DFT results

| formula | system | functional | remark | result |
|---|---|---|---|---|
| OH-terminated a-SiO2, 4.1 OH/nm² | etch step (*O)3Si(OH) + HF(g) → (*O)3SiF + H2O(g) (HF replacing OH, with a neighbouring group of the surface as the proton's relay), starting geometry around one Si atom: Si-O bonds of 1.59, 1.61, 1.64 and 1.65 Å, in a cell of 1.45 nm² | r2SCAN+rVV10 | one patch of a glass that a learned potential made; one site of one small amorphous model; the surface is metastable, as it has a lower form | ZPE correction to the activation energy from the adsorbed state -0.03 eV; zero-point contribution to the energy of the transition state above the separated reactants 0.04 eV; change in zero-point energy on adsorption, before reaction 0.07 eV; ΔZPE of reaction (separated reactants → separated products) -0.01 eV |
| otherwise H-terminated Si(001)-(2×1) | reaction Cl* + H* → HCl(g) (recombinative desorption) with one atom from each of two neighbouring top atoms that aren't dimerised (SiH-Cl and GeH-H), in-plane supercell area 2.36 nm² | r2SCAN+rVV10 | - | change in activation barrier due to zero-point energy -0.09 eV; ZPE correction to the reaction energy, with separated products as the final state -0.06 eV |
| Si0.5Ge0.5(100)-(2×1), with one F on each dimer atom | etch step (*Ge)(*GeF)(*Si)SiF + HF(g) → (*Ge)(*Si)SiF2 + *GeHF (HF breaking the Si-Ge dimer bond), at a site where one Si atom starts bonded to F at 1.59, Si at 2.36, Ge at 2.39, Ge at 2.47 Å, 1.22 nm² cell | r2SCAN+rVV10 | one random arrangement of the alloy | ZPE correction to the activation energy from the adsorbed state -0.07 eV; zero-point contribution to the energy of the transition state above the separated reactants 0.00 eV; change in zero-point energy on adsorption, before reaction 0.08 eV; ZPVE correction to ΔE_rxn (product relative to separated reactants) 0.03 eV |